At the HSE06 level, monoclinic ordered Mg0.5Zn0.5GeTe3 (Pm) (remark: doubtful: it includes the strain energy of another functional's geometry) shows an energy of mixing from MgGeTe3 and ZnGeTe3 in the Pm structure of 6.025 meV/atom.